Calculated properties

With LAK on r²SCAN geometries, we obtain for a Ga atom (bonded to 4 O; 3.09 Å from the defect) at an O vacancy holding one H (charge -1; as H on metal; the missing O was bonded to 3 Ga; nearest metals Ga at 1.7 Å, Ga at 1.8 Å, Ga at 2.2 Å, Zn at 2.9 Å and Ga at 3.1 Å) in amorphous Ga-Zn oxide (Ga:Zn = 2:1) (remark: such values missed their lab check; a learned potential made the glass; metals trap two of the electrons) a quadrupole coupling C_Q of ⁷¹Ga of -8.6 MHz. Calculations on a Ga atom (bonded to 4 O; to 5 O without the defect; 2.26 Å from the defect) at an O vacancy (charge +2; the missing O was bonded to 1 In and 3 Ga; nearest metals In at 2.0 Å, Ga at 2.3 Å, Ga at 2.3 Å, Ga at 2.6 Å and Ga at 3.4 Å) in amorphous oxide with a metal composition of In:Ga:Zn = 1:2:1 with r2SCAN (remark: such values missed their lab check; a learned potential made the glass; includes a lasting rearrangement of the glass) yield a quadrupole coupling C_Q of ⁷¹Ga of 16.4 MHz and a field-gradient asymmetry η of 0.41. With HSE06 on r²SCAN geometries, we obtain for a Ga atom (bonded to 4 O at 1.82 to 1.89 Å) in a-GaZnO (Ga:Zn = 5:1) (quenched sample no. 4, free of defects) (remark: such values missed their lab check; a learned potential made the glass) a quadrupole coupling C_Q of ⁷¹Ga of -15.2 MHz. With HSE06 on r²SCAN geometries, we obtain for a Ga atom (bonded to 5 O; to 4 O without the defect; 2.41 Å from the defect) at interstitial H (charge +1; as a hydroxyl; nearest metals Ga at 2.4 Å, Zn at 2.6 Å, In at 2.7 Å, Ga at 3.2 Å and Zn at 3.3 Å) in amorphous InGaZnO4 of low density (4.75 g/cm³) (remark: such values missed their lab check; a learned potential made the glass; includes a lasting rearrangement of the glass) a quadrupole coupling C_Q of ⁷¹Ga of -30.8 MHz. With HSE06 on r²SCAN geometries, we obtain for a Ga atom (bonded to 4 O at 1.81 to 1.87 Å) (the higher in coupling of 2 such) in a-GaZnO (Ga:Zn = 1:2) (quenched sample no. 5, free of defects) (remark: such values missed their lab check; a learned potential made the glass) a quadrupole coupling C_Q of ⁷¹Ga of 14.1 MHz. Calculations on a Ga atom (bonded to 4 O; 2.71 Å from the defect) at an O vacancy holding two H (charge +2; as one H on metal and a hydroxyl; the missing O was bonded to 2 In and 2 Zn; nearest metals Zn at 1.9 Å, In at 2.2 Å, In at 2.5 Å, Zn at 2.6 Å and Ga at 3.3 Å) in amorphous In-Ga-Zn oxide (In:Ga:Zn = 1:1:2) with HSE06 on r²SCAN geometries (remark: such values missed their lab check; a learned potential made the glass; the sign means little, as η is near 1) yield a quadrupole coupling C_Q of ⁷¹Ga of 15.2 MHz. Calculations on a Ga atom (bonded to 5 O at 1.81 to 2.03 Å) in amorphous Ga-Zn oxide (Ga:Zn = 1:1) (defect-free, quenched sample 3) with r2SCAN (remark: such values missed their lab check; a learned potential made the glass) yield a quadrupole coupling C_Q of ⁷¹Ga of -17.9 MHz and a field-gradient asymmetry η of 0.32. Calculations on a Ga atom (bonded to 4 O; 3.32 Å from the defect) at interstitial H (charge +1; as a hydroxyl; nearest metals Ga at 2.4 Å, In at 2.8 Å, Ga at 2.8 Å, Ga at 3.0 Å and In at 3.1 Å) in amorphous oxide with a metal composition of In:Ga:Zn = 1:4:1 with r2SCAN (remark: such values missed their lab check; a learned potential made the glass) yield a quadrupole coupling C_Q of ⁷¹Ga of 20.2 MHz and a field-gradient asymmetry η of 0.74. With LAK on r²SCAN geometries, we obtain for a Ga atom (bonded to 4 O; 3.37 Å from the defect) at an O vacancy holding two H (charge 0; as two H on metals; the missing O was bonded to 1 In and 2 Ga; nearest metals Ga at 1.6 Å, Ga at 2.1 Å, In at 2.4 Å, Ga at 3.2 Å and Ga at 3.6 Å) in a-InGaO (In:Ga = 1:5) (remark: such values missed their lab check; a learned potential made the glass) a quadrupole coupling C_Q of ⁷¹Ga of -14.9 MHz. Calculations on a Ga atom (bonded to 4 O; 3.01 Å from the defect) at an O vacancy holding one H (charge +1; as H on metal; the missing O was bonded to 3 Ga; nearest metals Ga at 1.7 Å, Ga at 2.1 Å, Ga at 2.3 Å, Ga at 3.3 Å and Ga at 3.3 Å) in Ga₂O₃ in the amorphous phase with r2SCAN (remark: such values missed their lab check; a learned potential made the glass) yield a quadrupole coupling C_Q of ⁷¹Ga of -14.9 MHz and a field-gradient asymmetry η of 0.72. With HSE06 on r²SCAN geometries, we obtain for a Ga atom (bonded to 4 O; 2.88 Å from the defect) at interstitial H (charge -1; as a hydroxyl; nearest metals Ga at 2.3 Å, In at 2.3 Å, In at 2.6 Å, In at 2.9 Å and Ga at 2.9 Å) in amorphous oxide with a metal composition of In:Ga:Zn = 3:2:1 (remark: such values missed their lab check; a learned potential made the glass; it may ionize in a larger cell; metals trap two of the electrons, and in HSE06 such forms are almost never as stable as charge +1) a quadrupole coupling C_Q of ⁷¹Ga of 16.1 MHz. Calculations on a Ga atom (bonded to 4 O; 2.51 Å from the defect) at an O vacancy (charge +2; the missing O was bonded to 3 Ga; nearest metals Ga at 2.1 Å, Ga at 2.4 Å, Ga at 2.5 Å, In at 3.2 Å and Ga at 3.3 Å) in a-InGaO (In:Ga = 1:2) with LAK on r²SCAN geometries (remark: such values missed their lab check; a learned potential made the glass; the sign means little, as η is near 1) yield a quadrupole coupling C_Q of ⁷¹Ga of 8.1 MHz.